Computed values

Task: estimate the r2SCAN+rVV10 result for Bi10MnTe7 (#12).
Answer: bulk modulus 37 GPa

Q: What does HSE06 give for Tl2Ho5In(AsO4)8 (Pmm2) (remark: 4f levels left out)?
A: The computed band gap is 3.91 eV.

Task: estimate the r2SCAN result for NaLaTiO4 (P4/nmm).
Answer: density 4.91 g/cm³, energy above competing phases 2 meV/atom and cohesive energy 6.25 eV/atom

Task: estimate the r2SCAN result for La4Bi2O9 (#1).
Answer: shear modulus 24 GPa and Young's modulus 63 GPa